- decomposition step of surface-bound cyclic C(CC)CCHCHCHCH to cyclic C(CC)CCCHCHCH plus adsorbed H on Ru(10-15): rev-vdW-DF2 (remark: this method missed its lab check) activation barrier from the adsorbed reactant 0.65 eV